Computed values

compound, symmetry, case, functional, remark, result
CH2(SiCl3)2 → SiCl3CH2 + SiCl3 (gas phase), -, parent molecule: bis(trichlorosilyl)methane, B2GP-PLYP-D3(BJ)//ωB97X-D3(BJ), not checked against measurements, "bond strength (BDE, 0 K) 3.93 eV"
a-InGaZnO4, -, "O atom (bonded to 1 In, 1 Ga and 1 Zn; 3.51 Å from the defect) at an O vacancy (charge 0; the missing O was bonded to 3 In and 1 Zn; nearest metals In at 1.5 Å, In at 2.0 Å, In at 2.4 Å, Zn at 2.5 Å and Zn at 3.1 Å)", r2SCAN, such values missed their lab check; a learned potential made the glass, ¹⁷O quadrupole coupling C_Q (eQV_zz/h) -3.75 MHz; electric field gradient asymmetry parameter 0.52
monolayer of MoS2, -, "one impact of a neutral 25 eV Ar atom, incident along the normal, aimed at a point 0.1 Å from the highest Mo atom, on a line that passes 1.77 Å from S at the top and 1.80 Å from S at the top, slab at 0 K", r²SCAN molecular dynamics, "one trajectory, not a mean", "maximum depth reached by the incident Ar (zero at the highest slab atom, positive into the slab) -0.16 Å; minimum projectile–Mo separation during the impact 1.84 Å; minimum projectile–S separation during the impact 2.04 Å; maximum S recoil energy in the slab 4.29 eV; maximum Mo recoil energy in the slab 3.06 eV"
step in which adsorbed CH2C(C)CH and adsorbed O react to give adsorbed CH2C(C)C and adsorbed OH on Ru(10-15), -, -, r²SCAN+rVV10//rev-vdW-DF2, not checked against measurements, "reaction energy E_rxn, non-interacting separate adsorbates 0.23 eV"
"bare W(110) vs. amorphous Si3N4 (4.3 nm⁻² NH2, 4.3 nm⁻² NH)", -, "initial uptake of AlCl3 after the inhibitor (dimethylamino)trimethylsilane (100 Pa; a full layer wherever it stays), precursor pressure at the surface 10 Pa", transition-state theory on rev-vdW-DF2//r²SCAN+rVV10 (no better than guessing on published processes), "this method missed its lab check on sticking probabilities; first steps on ideal surfaces, not a film's selectivity; one patch of a glass that a learned potential made; the slab has a lower form; this approach missed its lab check on selectivity; uptake on Si3N4 may be too high; uptake on W(110) is rough", log10 of the W(110)/Si3N4 uptake rate ratio at 150 °C 0.0; log10 of the W(110)/Si3N4 uptake rate ratio at 250 °C -0.1; log10 of the W(110)/Si3N4 uptake rate ratio at 350 °C -0.7
SiC, P63mc, "Te on Si's site at the double Shockley stacking fault (6,2) on (0001), 4H polytype, Zhdanov numbers counted towards the Si face, charge 0", r²SCAN (VASP), not checked against measurements; the charge may not stay on the guest; a lower structure may be missing, "segregation energy at the site closest to the fault plane (relative to the bulk hexagonal site, negative if bound) -0.471 eV"
elementary step SiBrCl2* → SiBrCl* + Cl* over the silicon-terminated (021) facet of C49-phase TiSi2 (axis convention a < c < b), -, -, RPBE//rev-vdW-DF2, "the saddle has no imaginary mode on a rigid slab; the barrier may be too low, as DFT didn't follow the whole path", E_a from the adsorbed reactant 0.65 eV
the reaction HCHO* → HCO* + H* on Si-terminated NbSi2(10-12), -, -, harmonic transition-state theory on optB88-vdW//rev-vdW-DF2, the same calculation in rev-vdW-DF2 missed its lab check on barriers; the surface itself rearranges, log10 of the forward rate constant in s⁻¹ at 200 °C 2.0; log10 of the forward rate constant in s⁻¹ at 300 °C 4.0; log10 of the forward rate constant in s⁻¹ at 400 °C 5.4; log10 of the reverse reaction rate per site in s⁻¹ at unit coverages and 300 °C 5.9; log10 of the reaction probability per incident gas molecule at 300 °C 0.0
RhAl, Pm-3m, "antiphase boundary on (110), with a shift of 1/2[1-11], after sliding sideways from the ideal structure, under 3% compressive strain along the plane's normal, counting the work against that constant stress", PBEsol on r²SCAN geometries, the same calculation in r2SCAN missed its lab check, planar fault energy 925 mJ/m²
Pd2B, "Pnnm, orthorhombic", "monocrystalline with (100) top facet, current flow in the plane of that facet and normal to [001], zero surface specularity", r²SCAN + a Boltzmann size-effect model, not checked against measurements; its bulk resistivity comes from a calculation that missed its lab check, "ρ_film (5 nm, 295 K) 16.5 μΩ·cm; ρ_film (10 nm, 295 K) 12.6 μΩ·cm; ρ_film (20 nm, 295 K) 10.3 μΩ·cm"
β-Si3N4(0001) surface with 6.0 NH2/nm² and 6.0 NH/nm², -, "reaction Hf-N-H* + WF6 → Hf-N-WF5* + HF (next cycle's ligand exchange; following N-H* + HfCl4 → N-HfCl3* + HCl and then N-HfCl3* + NH3 → N-HfCl2(NH2)* + HCl and then N-HfCl2(NH2)* + NH3 → N-HfCl(NH2)2* + HCl and then N-HfCl(NH2)2* + NH3 → N-Hf(NH2)3* + HCl; the grafted Hf is bonded to one N and two NH2 of the surface), surface cell area 1.50 nm²", r²SCAN+rVV10, other bonds change too, "zero-point correction to the activation barrier (from an intermediate) -0.08 eV; zero-point energy correction to the transition-state energy relative to the separated reactants 0.02 eV; ZPE correction to the reaction energy, separated reactants → separated products -0.03 eV"
Cu3Au, Pm-3m, "slip by 1/2[1-10] on (111), between atomic planes 2.22 Å apart, under 3% tensile strain along the plane's normal, counting the work against that constant stress", RPBE on r²SCAN geometries, not checked against measurements, "unstable SFE with out-of-plane relaxation only 283 mJ/m²; generalised stacking fault energy at complete slip, with relaxation restricted to the normal direction 70.9 mJ/m²"
W, "Pm-3n, cubic", "oxygen at an interstitial site (O_i), energetically favored site, oxygen surrounded by 5 W, supplied by H2O decomposition giving off H2", RPBE on rescaled r²SCAN geometries, the same calculation in r2SCAN missed its lab check on heats of solution, heat of solution without zero-point correction 2.47 eV; impurity solution energy after r2SCAN zero-point correction 2.28 eV
H3PO4-induced Si–N scission of Si(OSiH3)2(OH)-NHSiH3 (SiON cluster model) in water, -, "plus 3 explicit H2O, etchant conc. 1 M, proceeding associatively", B3LYP-D4/C-PCM, this method missed its lab check; ωB97M-V's Si-N barriers are far below those from measured etch rates, increase in Gibbs energy at 25 °C across the pair of points setting the barrier in ωB97M-V 41.2 kJ mol⁻¹
gas-phase reaction BCl3(CO) → BCl3 + CO, -, -, CCSD(T)//PBE0-D3(BJ), -, BDE_298 -21.9 kJ mol⁻¹
pristine molybdenum (110) substrate, -, "S atom (bonded to H and C, and to 2 Mo of the surface) of intact adsorbed PhSH, at a coverage of 0.89/nm²", RPBE ΔSCF on r²SCAN+rVV10 geometries, "its lab check passed, but had no case like this; at best metastable, as a reacted form is lower", S 2p3/2 core-level binding energy relative to E_F (calibrated against one experimental peak) 164.09 eV